DFT results

rev-vdW-DF2 run on H_ad on NiSi2(111) (Si termination), 2.0 H/nm², most stable site finished: H height above the topmost atoms of the clean surface = 1.52 Å, closest hydrogen–silicon contact distance = 1.51 Å, QTAIM charge of H = -0.57 e
rev-vdW-DF2 run on transition state of hydrogen in-diffusion at the (110) surface of molybdenum, between the most stable absorbed states of H at depths ≤ 2.15 Å and 2.15–4.3 Å, at 1.8 atoms/nm² finished: H height above the topmost atoms of the clean surface = -2.10 Å, closest hydrogen–molybdenum contact distance = 1.77 Å, QTAIM charge of H = -0.46 e
rev-vdW-DF2 run on H_Ru defect 1.3 Å beneath the Al-terminated (100) surface of RuAl, H sits at the side of the vacancy, whose formation is included finished: H height above the topmost atoms of the clean surface = -2.64 Å, H offset from the lattice site = 1.38 Å, closest hydrogen–ruthenium contact distance = 1.65 Å, QTAIM charge of H = -0.44 e, maximal displacement magnitude among host atoms = 0.12 Å